Simulation summary

## tetragonal MnAlSi (I4mm, No. 107), (101) face, Al termination above Mn, from the bulk band edges
r²SCAN results
EA: 3.6 eV

## antifluorite Na2Se, arsenic-on-selenium substitution, growth conditions most conducive to defect formation
r2SCAN+rVV10 with HSE06 band edges results
defect formation energy with EF halfway between the VBM and CBM: 0.87 eV

## Cu2MgO4 (I41/a)
r²SCAN results
calculated E_gap: 0.9 eV

## PbC2O4·2H2O (Pnma), (010) surface, ending in 2 O over CH2, from the bulk band edges
HSE results
EA: 3.3 eV